Calculated properties

[GGA-PBEsol] Ti2GaAl [P4/mmm], (110) surface, 8.0 Å film: electronic density of states near the Fermi level (within about 0.2 eV) = 1.105 states/eV per atom
[GGA-PBE] (11-20)-oriented PtCoO2 surface [No. 166], 8.4 Å thick film: electronic density of states near the Fermi level (within about 0.2 eV) = 0.507 states/eV per atom
[DFT-LDA] HfGe2 (hafnium digermanide), film with its surfaces parallel to the (001) planes, ≈9 Å thick, Hf → Zr substitution at the outermost Hf sites: electronic density of states near the Fermi level (within about 0.2 eV) = 0.364 states/eV per atom
[GGA-PBEsol] (11-20)-oriented MnFeNi surface [No. 156], 6.1 Å thick film (remark: doubtful): electronic density of states near the Fermi level (within about 0.2 eV) = 1.636 states/eV per atom
[GGA-PBE] Zr (zirconium), film with its surfaces parallel to the (0001) planes, ≈13 Å thick, Zr → Sc substitution at the outermost Zr sites: electronic density of states near the Fermi level (within about 0.2 eV) = 1.237 states/eV per atom
[r²SCAN] (110)-oriented TaVC2 surface [No. 123], 4.4 Å thick film: electronic density of states near the Fermi level (within about 0.2 eV) = 0.451 states/eV per atom
[GGA-PBE] (100)-oriented Pt3Ni4 surface [No. 12], 16.0 Å thick film: electronic density of states near the Fermi level (within about 0.2 eV) = 1.608 states/eV per atom, near-E_F spin polarization = -66.09 %, maximum atom-resolved spin moment = 0.857 μB
[GGA-PBEsol] CoNi2Cu2 [No. 139]: electronic density of states near the Fermi level (within about 0.2 eV) = 0.741 states/eV per atom, near-E_F spin polarization = -53.05 %, maximum atom-resolved spin moment = 1.646 μB
[GGA-PBE] (010)-oriented YNbSi4 surface [No. 38], 5.5 Å thick film: electronic density of states near the Fermi level (within about 0.2 eV) = 0.755 states/eV per atom
[r²SCAN] (100)-oriented YRu2Si2 surface [No. 139], 8.3 Å thick film: electronic density of states near the Fermi level (within about 0.2 eV) = 0.676 states/eV per atom
[GGA-PBE] AuCu, film with its surfaces parallel to the (110) planes, ≈10 Å thick, Au → Ti substitution at the outermost Au sites (remark: doubtful): electronic density of states near the Fermi level (within about 0.2 eV) = 0.986 states/eV per atom
[GGA-PBEsol] 3R-niobium disulfide: electronic density of states near the Fermi level (within about 0.2 eV) = 0.851 states/eV per atom, average v_F = 2.559 10⁵ m/s
[SCAN] BaSi2 [P6/mmm]: electronic density of states near the Fermi level (within about 0.2 eV) = 0.554 states/eV per atom
[revPBE] (100)-oriented Hf4AuCu surface [No. 12], 5.7 Å thick film: electronic density of states near the Fermi level (within about 0.2 eV) = 2.186 states/eV per atom
[GGA-PBEsol] ZrSnSe4 [No. 10], freestanding sheet, layer count 1: electronic density of states near the Fermi level (within about 0.2 eV) = 0.212 states/eV per atom
[AM05] (100)-oriented HfPtSi2 surface [No. 31], 8.2 Å thick film: electronic density of states near the Fermi level (within about 0.2 eV) = 0.379 states/eV per atom
[GGA-PBE] NbC (niobium carbide) [No. 216], (110) surface, 13.7 Å thick film: electronic density of states near the Fermi level (within about 0.2 eV) = 0.465 states/eV per atom
[GGA-PBEsol] (010)-oriented Ag2CuAl2 surface [No. 71], 7.8 Å thick film: electronic density of states near the Fermi level (within about 0.2 eV) = 0.392 states/eV per atom
[DFT-LDA] (110)-oriented beta-lithium aluminide surface [No. 227], 8.9 Å thick film: electronic density of states near the Fermi level (within about 0.2 eV) = 0.308 states/eV per atom
[vdW-DF-cx] Co2AgCu [Cm], (010) surface, 3.9 Å film: electronic density of states near the Fermi level (within about 0.2 eV) = 1.072 states/eV per atom, near-E_F spin polarization = -72.64 %, maximum atom-resolved spin moment = 1.875 μB
[GGA-PBEsol] Ru (ruthenium) [No. 225], (111) surface, 4.4 Å thick film: electronic density of states near the Fermi level (within about 0.2 eV) = 1.400 states/eV per atom
[r²SCAN] (110)-oriented TiCo2Be surface [No. 225], 5.9 Å thick film: electronic density of states near the Fermi level (within about 0.2 eV) = 0.880 states/eV per atom
[PBEsol+D3(BJ)] AgInSe2 (silver indium selenide) [No. 129], (100) surface, 5.9 Å thick film: electronic density of states near the Fermi level (within about 0.2 eV) = 0.590 states/eV per atom
[GGA-PBEsol] (11-20)-oriented AlB2-type CaGa2 surface, 6.5 Å thick film: electronic density of states near the Fermi level (within about 0.2 eV) = 1.037 states/eV per atom